PET-OMAD-S (machine-learned potential) predicts that SnSi4C5 (space group Imm2) (-4.5% biaxial strain in the (001) plane, other dimensions held) has a strain energy per atom of 72.22 meV atom⁻¹ and a mean biaxial stress (tension positive) of -25.07 GPa. SevenNet-0+D3(BJ) (machine-learned potential) gives AuCuClI (space group Pmm2, #25) a ΔH_f of -0.18 eV/atom. PBE predicts that a nanosheet of Ge3S5Se (on the lattice of Sn3S5Se) (remark: doubtful) has an electron affinity χ of 5.94 eV. GLLB-SC gives ilmenite-type ZnSiO3 (space group R-3) a calculated minimum direct band gap of 6.191 eV.